We ran PBEsol on TiNi₅Sb (space group P4/mmm, No. 123) and found that its C33 is 254.1 GPa, its C44 is 59.77 GPa, its polycrystalline Poisson's ratio ν (Hill average) is 0.351, its polycrystalline longitudinal elastic wave velocity vl is 5.418 km/s, its transverse acoustic velocity vT in polycrystalline form is 2.595 km/s and its θD from the mean sound velocity is 368.8 K.
When K₂SiN₂ (space group I4/mmm, No. 139) is calculated with PBEsol+D3(BJ), the cell volume per atom is 20.0 Å^3/atom.